First-principles data

## hexagonal LuOs3B2 in P6/mmm, Ru_Os center, 1/18 substitution
DFT-PBEsol results
DOS near EF (about ±0.4 eV): 0.564 states/eV per atom

## Ni3S4 in Fd-3m
SCAN results
DOS near EF (about ±0.4 eV): 0.509 states/eV per atom

## monoclinic PtPdNi2Si2Ge2 in Pm
DFT (r2SCAN) results
DOS near EF (about ±0.4 eV): 0.317 states/eV per atom
mixing energy relative to PtPdNi2Ge4 and PtPdNi2Si4 in the Pm structure: 11.53 meV atom⁻¹

## trigonal HfTe2 in P-3m1, Bi_Te center, 1/18 substitution
optB88-vdW results
DOS near EF (about ±0.4 eV): 0.319 states/eV per atom